Within SG4, TiHfSe4 [P-3m1] is found to have a calculated gap between the highest occupied and lowest unoccupied levels of 0.000 eV.

Within HSE06, the (100) facet of Ga2Zn2Mn3 [C2/m] (d_slab = 13.4 Å) (remark: doubtful) is found to have a work function of 4.02 eV.

Arsenic replacing antimony in PbCs2SbH [P21/m] (1 out of 8) was studied in HSE06, where its lattice parameter a equals 7.623 Å, its unit-cell parameter b equals 4.635 Å, its c-axis lattice parameter equals 11.60 Å, its mean dopant-site bond length (CN = 2) equals 2.813 Å and its per-atom volume change ΔV/V0 equals -1.067 %.

copper disulfide (CuS2) [R-3m] was studied in r2SCAN+D3(BJ), where its density of states N(E) averaged over approximately EF ± 0.4 eV equals 0.381 states/eV per atom.

Cobalt replacing tin in orthorhombic cadmium stannate (1 out of 4) was studied in r2SCAN (remark: doubtful: two programs disagree under PBEsol), where its ΔE_sub equals 2.98 eV.

Within EAM (force field), the (110) surface of Ti4FePd3 [P4/mmm] (8.0 Å film) is found to have a specific surface energy of 1.57 J/m2.

Within PBEsol, Ni2Co5Ru2Fe [Cm] is found to have a theoretical density of 10.13 g/cc, a mean nearest-neighbour distance of 2.455 Å, a lattice parameter a of 15.27 Å, a unit-cell parameter b of 2.521 Å, a c-axis lattice parameter of 5.922 Å and a β angle of the conventional unit cell of 105.5 deg.

The (100) facet of RuCs2O2Cl4 [I4/mmm] (d_slab = 3.6 Å) was studied in HSE06, where its ionisation energy equals 7.46 eV.

A neutral barium vacancy defect in CuLaBaS2Se [Cmcm] (periodic cell with 36 atoms) was studied in DD-RSH-CAM, where its M_tot per cell equals 2 μB and its maximum local spin moment equals 0.830 μB.

Within PBEsol, antimony replacing ruthenium in CsCl-type RuV (1 out of 16) is found to have a density of states N(E) averaged over approximately EF ± 0.4 eV of 1.387 states/eV per atom.

Within HSE06, In2Al5P3Sb4 [R3m] is found to have a formation enthalpy of -0.32 eV atom⁻¹.

Within PBEsol, the (100) facet of CoRh2Fe [I-4m2] (d_slab = 5.5 Å) is found to have a work function of 4.88 eV.